DFT results

With r2SCAN meta-GGA, we obtain for Sr2ZnCdC4N8 in Amm2 a density of 3.493 g/cm3, an average nearest-neighbor distance ⟨d_NN⟩ of 1.496 angstrom, an a-axis lattice constant of 6.566 angstrom, a cell parameter along the b axis of 3.692 angstrom, a c of 20.13 angstrom and a mean interatomic distance between zinc and its 4 nearest neighbouring atoms of 2.044 angstrom.

Calculations on orthorhombic AuLuSrSTe2 in Cmcm, no. 63 with r2SCAN meta-GGA yield a density of 7.620 g/cm3, an average nearest-neighbor distance ⟨d_NN⟩ of 2.751 angstrom, an a-axis lattice constant of 4.279 angstrom, a cell parameter along the b axis of 14.49 angstrom, a c of 10.50 angstrom and an average of the 10 shortest interatomic distances from the Lu site of 3.151 angstrom.

With r2SCAN meta-GGA, we obtain for CaNi2SiAs in I4mm a density of 5.551 g/cm3, an average nearest-neighbor distance ⟨d_NN⟩ of 2.455 angstrom, an a-axis lattice constant of 3.994 angstrom, a c of 9.770 angstrom and an average of the 4 shortest interatomic distances from the Ni site of 2.323 angstrom.

With r2SCAN meta-GGA, we obtain for CsRbV2N4 in F-43m a density of 4.407 g/cm3, an average nearest-neighbor distance ⟨d_NN⟩ of 2.201 angstrom, an a-axis lattice constant of 8.277 angstrom, a mean interatomic distance between rubidium and its 20 nearest neighbouring atoms of 3.492 angstrom and a mean interatomic distance between cesium and its 20 nearest neighbouring atoms of 3.493 angstrom.